Simulation summary

BaPb$_{3}$S$_{4}$ in Pm-3m, no. 221, start: r²SCAN / G0W0 from r2SCAN / G0W0-corrected r2SCAN minimum direct band gap 1.28 eV / energy of the minimum direct gap above E$_{g}$ in r²SCAN-based G₀W₀ 0.00 eV
K$_{2}$Dy$_{4}$Cu$_{4}$S$_{9}$ in C2/m, no. 12 / r2SCAN (remark: 4f moments left out) / net magnetic moment μ 0.00 Bohr magnetons per atom
ScRh$_{2}$Sn in Fm-3m, no. 225 / r2SCAN / volume per atom 16.5 Å³ per atom
Ba$_{2}$Sb in I4/mmm, no. 139 / phonons alone in PBEsol, at 300 K / electron mean free path at room temperature 2.9 nm
tetragonal BaCu$_{2}$S$_{2}$ / r2SCAN / total (electronic + ionic) dielectric constant 22.6
r-BS in R-3m, no. 166 / r2SCAN / formation energy from the elements -0.47 eV per atom
YNiSi$_{2}$ in Cmcm, no. 63, wavelength: 633, thickness: 10 / PBEsol / metric chroma (C*) 4 / solar-weighted absorptance of a planar surface 45 % / daylight transmission through a film of thickness 10 nm 26 % / energy width of the hyperbolic regime 0.00 eV
YGaI in P-3m1, no. 164 / r2SCAN+rVV10 / exfoliation energy 14.6 meV/Å²
Ba$_{5}$Hf$_{3}$Sb$_{2}$O$_{15}$ in Cmcm, no. 63 / r2SCAN / calculated energy gap 2.63 eV
Au2TlPb3 in P-4m2 / isotropic Eliashberg theory in PBEsol / superconducting transition temperature from isotropic Eliashberg theory 2.3 K
CuZnGe in F-43m / r2SCAN, for the best-conducting or the mean polarisation (remark: above a zero of ε1 at 2.07 eV that is too damped to count) / energy of the first plasmon for the polarisation of highest conductivity or averaged over polarisations 15.45 eV
Zr$_{2}$NbIn in P4/mmm, no. 123 / linear response in PBEsol / electron-phonon coupling strength 0.76
beta-Rb$_{2}$C$_{2}$O$_{4}$ / an optimally tuned hybrid (PBE-based, with a spin-orbit correction) / excess of the minimum direct energy gap over E$_{g}$ as predicted by the optimally tuned hybrid 0.00 eV
CsBi2Br7 in P-1 / r2SCAN+rVV10 / net magnetic moment μ 0.00 Bohr magnetons per atom
La3PSe3 in Pm-3m / r2SCAN+rVV10 / net magnetic moment μ 0.00 Bohr magnetons per atom
KICl$_{2}$ in R-3m, no. 166 / PBE / net magnetic moment μ 0.00 Bohr magnetons per atom